crystal, symmetry, case, theory, result
CaGeO₃ wollastonite, P1̄, "Cd dopant on a Ge site (site 2 of 3), 1 of 6 replaced", DFT (PBEsol), net μ_spin per cell 2 μB
tetragonal Cs₅F₄H, I4/m, "neutral H self-interstitial, cell size N_atoms = 30", DFT (r2SCAN), net μ_spin per cell 1 μB; highest spin moment of any atom 0.033 μB
MgCrP2O7, C2, "neutral O vacancy (site 4 of 4), 33-atom cell", TASK, net μ_spin per cell 12 μB; highest spin moment of any atom 3.890 μB
TeZn, -, "vanadium dopant on a Zn site, 12.5% V-doped", DFT (r2SCAN), net μ_spin per cell 3 μB; highest spin moment of any atom 2.657 μB